Crystal  Space group  Functional  σ_abs/V for a small spherical nanoparticle in water at λ = 400–700 nm [μm²/μm³]  σ_abs/V for a small spherical nanoparticle in water at λ = 700–1350 nm [μm²/μm³]
NbHfSi2P2  P4mm, No. 99  r²SCAN  7.3  5.5